Computed values

Formula & Space group & Functional & Result \\
\hline
NpHBr$_{2}$ & No. 194 & r2SCAN+rVV10 & Br 4p-band center vs. VBM (occupied states) -3.62 eV \\
CoP2O7 & P21 & r2SCAN+U & Co 3d-band center vs. VBM (occupied states) -3.69 eV; P 3p-band center vs. VBM (occupied states) -5.35 eV; O 2p-band center vs. VBM (occupied states) -3.02 eV \\